First-principles data

According to PBEsol on HSE06 geometries, a vacancy on the O sublattice paired with a C-on-Si substitution in low quartz (SiO2) (charge -1, spin 1/2, about C1 symmetry, nucleus: O with 1 C at 1.35 Å and 1 Si at 1.69 Å, 1.35 Å from the atom with the most spin) has a ¹⁷O isotropic hyperfine coupling constant of -26.7 MHz, an anisotropic part b of the ¹⁷O hyperfine interaction (A∥ = a_iso + 2b) of -18.9 MHz, a nuclear quadrupole coupling constant of ¹⁷O of -8.56 MHz and a net unpaired spin inside the atomic Voronoi polyhedron of 0.110 electrons.

According to HSE06, a vacancy on the Si sublattice in sinoite (Si2N2O) (charge -3, spin 1/2, about C1 symmetry, nucleus: O with 2 Si at 1.61 to 1.67 Å, 2.73 Å from the atom with the most spin) has a ¹⁷O isotropic hyperfine coupling constant of -5.12 MHz, an anisotropic part b of the ¹⁷O hyperfine interaction (A∥ = a_iso + 2b) of -1.86 MHz, a nuclear quadrupole coupling constant of ¹⁷O of -4.54 MHz, a η_Q of 0.40, a net unpaired spin inside the atomic Voronoi polyhedron of 0.009 electrons and a N_s↑ − N_s↓ in the atom's PAW sphere of 0.001 electrons.

At the DD-PBE0 on HSE06 geometries level, a Cr-on-Ga substitution in β-Ga2O3 (No. 12) (charge 0, spin 3/2, on the Ga site with 6 O at a mean 2.00 Å, about Cs symmetry, nucleus: O with 2 Ga at 1.83 Å and 1 Cr at 1.96 Å, 1.96 Å from the atom with the most spin) shows a ¹⁷O isotropic hyperfine coupling constant of 3.65 MHz, an anisotropic part b of the ¹⁷O hyperfine interaction (A∥ = a_iso + 2b) of -1.14 MHz, a nuclear quadrupole coupling constant of ¹⁷O of 6.38 MHz and a net unpaired spin inside the atomic Voronoi polyhedron of 0.029 electrons.

According to PBEsol on HSE06 geometries, H in an interstitial position paired with a C-on-O substitution in ordered Hf0.5Zr0.5O2 (No. 7) (polar orthorhombic phase, Hf and Zr in alternate (001) planes, charge 0, spin 1/2, on the O site with 2 Hf and 1 Zr at a mean 2.11 Å, about C1 symmetry, nucleus: O with 2 Hf at 2.05 to 2.16 Å and 1 Zr at 2.15 Å, 2.83 Å from the atom with the most spin) (remark: this charge is never the stable one) has a ¹⁷O isotropic hyperfine coupling constant of -3.71 MHz, an anisotropic part b of the ¹⁷O hyperfine interaction (A∥ = a_iso + 2b) of -3.75 MHz, a nuclear quadrupole coupling constant of ¹⁷O of 1.37 MHz and a net unpaired spin inside the atomic Voronoi polyhedron of 0.025 electrons.

According to PBEsol on HSE06 geometries, F in an interstitial position paired with an Al-on-Ga substitution in InGaZnO4 (indium gallium zinc oxide) (No. 10) (Ga and Zn ordered in rows, charge +2, spin 3/2, about C1 symmetry, nucleus: O with 1 Ga at 1.84 Å and 1 Al at 1.96 Å, 3.74 Å from the atom with the most spin) has a ¹⁷O isotropic hyperfine coupling constant of -8.75 MHz, an anisotropic part b of the ¹⁷O hyperfine interaction (A∥ = a_iso + 2b) of -23.6 MHz, a nuclear quadrupole coupling constant of ¹⁷O of -5.84 MHz and a net unpaired spin inside the atomic Voronoi polyhedron of 0.465 electrons.

According to r²SCAN on HSE06 geometries, a Ti-on-Hf substitution in monoclinic HfO2 (charge +1, spin 1/2, about C1 symmetry, nucleus: O with 3 Hf at 2.03 to 2.18 Å, 2.76 Å from the atom with the most spin) (remark: in a test radical the isotropic part was over 25% off the all-electron value) has a ¹⁷O isotropic hyperfine coupling constant of -9.69 MHz and an anisotropic part b of the ¹⁷O hyperfine interaction (A∥ = a_iso + 2b) of -9.08 MHz.

At the DD-PBE0 on HSE06 geometries level, a vacancy on the Ti sublattice in anatase TiO2 (charge 0, spin 1, about C1 symmetry, nucleus: O with 1 O at 1.21 Å and 2 Ti at 2.47 to 2.69 Å, 1.21 Å from the atom with the most spin) (remark: the state is in doubt) shows a ¹⁷O isotropic hyperfine coupling constant of -30.0 MHz, an anisotropic part b of the ¹⁷O hyperfine interaction (A∥ = a_iso + 2b) of 41.4 MHz, a nuclear quadrupole coupling constant of ¹⁷O of -9.09 MHz and a net unpaired spin inside the atomic Voronoi polyhedron of 0.889 electrons.

According to HSE06, a Mg-on-Al substitution in corundum (Al2O3) (charge 0, spin 1/2, about C1 symmetry, nucleus: O with 3 Al at 1.81 to 1.93 Å and 1 Mg at 1.94 Å, 2.95 Å from the atom with the most spin) has a ¹⁷O isotropic hyperfine coupling constant of -1.29 MHz, an anisotropic part b of the ¹⁷O hyperfine interaction (A∥ = a_iso + 2b) of -3.66 MHz, a nuclear quadrupole coupling constant of ¹⁷O of 2.52 MHz, a η_Q of 0.36, a net unpaired spin inside the atomic Voronoi polyhedron of 0.019 electrons and a p-projected spin magnetization within the atom's PAW sphere of 0.017 electrons.

According to HSE06, an Al-on-Ge substitution in argutite (GeO2) (charge 0, spin 1/2, about Cs symmetry, nucleus: O with 2 Ge at 1.85 to 1.87 Å and 1 Al at 1.91 Å, 2.66 Å from the atom with the most spin, mean of 2 alike) has a ¹⁷O isotropic hyperfine coupling constant of -5.94 MHz, an anisotropic part b of the ¹⁷O hyperfine interaction (A∥ = a_iso + 2b) of -6.61 MHz, a nuclear quadrupole coupling constant of ¹⁷O of 6.72 MHz, a η_Q of 0.36, a net unpaired spin inside the atomic Voronoi polyhedron of 0.035 electrons and a N_s↑ − N_s↓ in the atom's PAW sphere of 0.001 electrons.

At the HSE06 level, O in an interstitial position paired with a vacancy on the Si sublattice in β-Si3N4 (No. 176) (charge -3, spin 1/2, about Cs symmetry, nucleus: O with 1 N at 1.33 Å, part of the defect and with the most spin) shows a ¹⁷O isotropic hyperfine coupling constant of -54.6 MHz, an anisotropic part b of the ¹⁷O hyperfine interaction (A∥ = a_iso + 2b) of -104 MHz, a nuclear quadrupole coupling constant of ¹⁷O of 15.8 MHz, a η_Q of 0.45, a net unpaired spin inside the atomic Voronoi polyhedron of 0.606 electrons and a N_s↑ − N_s↓ in the atom's PAW sphere of 0.011 electrons.

According to PBEsol on HSE06 geometries, a vacancy on the O sublattice paired with a vacancy on the O sublattice in HfSiO4 (No. 141) (charge +1, spin 1/2, about C2v symmetry, nucleus: O with 1 Si at 1.63 Å and 2 Hf at 2.03 to 2.28 Å, 5.48 Å from the atom with the most spin, mean of 2 alike) has a ¹⁷O isotropic hyperfine coupling constant of -7.23 MHz, an anisotropic part b of the ¹⁷O hyperfine interaction (A∥ = a_iso + 2b) of -0.57 MHz, a nuclear quadrupole coupling constant of ¹⁷O of -2.84 MHz and a net unpaired spin inside the atomic Voronoi polyhedron of 0.004 electrons.

According to PBEsol on HSE06 geometries, H in an interstitial position paired with a vacancy on the Sr sublattice in tetragonal SrTiO3 (No. 140) (charge 0, spin 1/2, about C1 symmetry, nucleus: O with 2 Ti at 1.88 to 2.09 Å and 2 Sr at 2.67 to 2.68 Å, 2.66 Å from the atom with the most spin) (remark: this charge is never the stable one; some of the distortion may be the host's own) has a ¹⁷O isotropic hyperfine coupling constant of -5.31 MHz, an anisotropic part b of the ¹⁷O hyperfine interaction (A∥ = a_iso + 2b) of -13.1 MHz, a nuclear quadrupole coupling constant of ¹⁷O of -1.45 MHz and a net unpaired spin inside the atomic Voronoi polyhedron of 0.085 electrons.

At the DD-PBE0 on HSE06 geometries level, a Sn-on-Zr substitution in monoclinic ZrO2 (charge +1, spin 1/2, about C1 symmetry, nucleus: O with 3 Zr at 2.05 to 2.22 Å, 2.65 Å from the atom with the most spin) shows a ¹⁷O isotropic hyperfine coupling constant of -13.5 MHz, an anisotropic part b of the ¹⁷O hyperfine interaction (A∥ = a_iso + 2b) of -15.5 MHz, a nuclear quadrupole coupling constant of ¹⁷O of -1.98 MHz and a net unpaired spin inside the atomic Voronoi polyhedron of 0.092 electrons.

According to r²SCAN on HSE06 geometries, a vacancy of Zn next to interstitial H in wurtzite ZnO (P63mc) (charge 0, spin 1/2, about C1 symmetry, nucleus: O with 4 Zn at 1.96 to 1.99 Å, 3.03 Å from the atom with the most spin) (remark: in a test radical the isotropic part was over 25% off the all-electron value) has a ¹⁷O isotropic hyperfine coupling constant of -3.69 MHz and an anisotropic part b of the ¹⁷O hyperfine interaction (A∥ = a_iso + 2b) of -6.51 MHz.